First-principles data

| crystal | symmetry | method | result |
|---|---|---|---|
| V₃P₆O₂₀ | C222₁ | r2SCAN+U | magnetic moment 0.17 μB per atom |
| InIrO₄ | P2₁/c | r2SCAN meta-GGA | elastic constant C11 271 GPa; elastic constant C12 167 GPa; elastic constant C13 149 GPa; elastic constant C22 256 GPa; elastic constant C23 185 GPa; elastic constant C33 373 GPa |
| YFeCo | Imma | r2SCAN meta-GGA | saturation magnetic polarisation J_s 0.75 T; electron spin polarisation at ε_F -40 % |
| Hf₂TiC₂ | Pmmn | r2SCAN meta-GGA | atomic volume 14.0 A^3/atom |
| Na₃B₃O₄(OH)₄ | Cc | r2SCAN meta-GGA | minimum H–O interatomic distance 0.98 Å; minimum B–O interatomic distance 1.34 Å; minimum Na–O interatomic distance 2.28 Å |
| Ca₃AsP₂ | P-62m | HSE06 hybrid DFT | theoretical E_g 0.90 eV |
| Pt4GaAl3 | R3 | r2SCAN meta-GGA | Pt 5d partial density of states at the Fermi level per eV per Pt atom 0.13; Ga 4s partial density of states at the Fermi level per eV per Ga atom 0.027; Ga 4p partial density of states at the Fermi level per eV per Ga atom 0.15; Al 3p partial density of states at the Fermi level per eV per Al atom 0.15 |
| NaGeOsO₅ | C2/c | r2SCAN meta-GGA | magnetic moment 0.00 μB per atom |
| C₂₀H₁₅BrN₂OS | P-1 | r2SCAN+rVV10 | splitting of the top two valence bands 0.11 eV |
| FeNiB | Pnma | r2SCAN meta-GGA | minimum Ni–B interatomic distance 2.04 Å; minimum Fe–B interatomic distance 2.25 Å |
| La₃BiN | P-1 | r2SCAN+rVV10 | enthalpy of formation -1.14 eV atom⁻¹ |
| NbPt₅Al | P4/mmm | r2SCAN meta-GGA | modulus of the aluminum nuclear quadrupole coupling e²Qq/h 0.862 MHz; highest nuclear quadrupole resonance frequency of aluminum 0.259 MHz |
| Ni12Ga3Al | P4/mmm | r2SCAN meta-GGA | avg. Bader vol. (Ni) 11.6 Å³; avg. Bader vol. (Ga) 10.9 Å³; avg. Bader vol. (Al) 5.0 Å³ |
| Ce₃AgGeS₇ | P6₃ | r2SCAN meta-GGA | DOS-weighted average of E − E_VBM over occupied Ge 4s states -10.91 eV; 4p orbital population per Ge atom (occupied states) 2.1; 3p orbital population per S atom (occupied states) 4.6; DOS-weighted average of E − E_VBM over occupied S 3p states -3.19 eV |
| Na₃UPu₂S₆ | C2/m | r2SCAN meta-GGA | minimum U–S interatomic distance 2.79 Å; minimum Pu–S interatomic distance 2.81 Å; minimum Na–S interatomic distance 2.94 Å |
| ordered Ba₀.₈Sr₀.₂FeO₃ | P4/mmm | r2SCAN+U | enthalpy of formation -2.17 eV atom⁻¹ |
| Ag3BrCl2 | Cc | r2SCAN + spin-orbit coupling | hole-band spin splitting 14 meV; spin-orbit-induced spin splitting in the conduction band 0.00 meV |
| CsAgCdCl₄ | P2₁/m | r2SCAN+rVV10 | 3p orbital population per Cl atom (occupied states) 5.7; DOS-weighted average of E − E_VBM over occupied Cl 3p states -2.33 eV |
| NaZnInF₄ | P2₁/m | r2SCAN meta-GGA | modulus of the zinc nuclear quadrupole coupling e²Qq/h 16.2 MHz; highest nuclear quadrupole resonance frequency of zinc 4.49 MHz; principal EFG component V_zz at the In site -31.0 ×10²¹ V/m²; In quadrupolar asymmetry parameter η_Q 0.21; modulus of the indium nuclear quadrupole coupling e²Qq/h 579 MHz; highest nuclear quadrupole resonance frequency of indium 96.1 MHz |
| Ca3Pd7Au2 | R-3m | r2SCAN meta-GGA | optical reflectivity R at 450 nm 52 %; optical reflectivity R at 550 nm 59 %; optical reflectivity R at 633 nm 62 %; optical reflectivity R at 650 nm 63 % |
| FeSn₂F₁₁ | Ibam | r2SCAN+U shifted to the HSE06 gap | zero-frequency electronic refractive index 1.53; electronic dielectric constant 2.35; index of refraction at 589 nm 1.55; optical anisotropy Δn in the long-wavelength limit 0.034; refractive-index anisotropy at 589 nm 0.038; Abbe coefficient 43 |
| SrCa₂Au₄ | Immm | r2SCAN meta-GGA | CIE L* 76; CIELAB a* (+ red, − green) -1; CIELAB b* (+ yellow, − blue) 2; C* value in CIELAB color space 2 |
| Cs₄LaCe₃S₈ | R-3m | r2SCAN+rVV10 | energy separation between the spin-up and spin-down valence band maxima 2.04 eV; conduction band edge splitting ΔE_c between spin channels 0.08 eV |
| C₃H₅ClCu₂N₄S | C2/c | HSE06 hybrid DFT | theoretical smallest valence-to-conduction band separation at the same k-point 3.75 eV; theoretical SOC-corrected band gap 3.71 eV |